Computed values

Calculations on the reaction O-H* + Hf(NMe2)4 → O-Hf(NMe2)3* + HNMe2 (Hf(NMe2)4 = tetrakis(dimethylamido)hafnium) at a full inhibitor layer of bis(dimethylamino)dimethylsilane (bound by SiMe2(NMe2)2 + H* → SiC4H12N* + C2H7N; 1.7 per nm²), less one molecule per cell, on amorphous HfO2 with 6.7 OH per nm² (1.19 nm² cell) with rev-vdW-DF2//r2SCAN+rVV10 (remark: not checked against measurements; one patch of a glass that a learned potential made; other bonds change too) yield a transition-state energy (relative to the separated reactants) of -1.26 eV, a shift of the transition-state energy by the inhibitor (inhibited less uninhibited surface, each at its best site) of 0.41 eV, a reaction energy (from the separated reactants to the adsorbed products) of -1.65 eV and a reaction energy (from the separated reactants to the separated products) of -1.66 eV.